At the r²SCAN + T-matrix and Boltzmann transport level, chlorine at the carbon position in β-SiC (1 × 10²⁰ cm⁻³ defects in the +2 charge state, 1 unpaired electron each, excluding scattering by free carriers) (remark: this method missed its lab check on dopants that give free carriers; leaves out scattering by the defect's spin or reorientation; may not be converged in the phonon mesh) shows a lattice thermal conductivity at 300 K (with only the defect's mass change) of 368 W/(m K).
According to optB88-vdW//rev-vdW-DF2, the step Al(CH3)3Cl* + ZrCl3* → Al(CH3)2Cl* + Zr(CH3)Cl3* on ZrAl3(110) (D0_23 structure, Al-terminated) (remark: the same calculation in rev-vdW-DF2 missed its lab check; the path's real top is probably higher; only an estimate, as no saddle converged) has an activation barrier from the separately adsorbed reactants of 0.13 eV.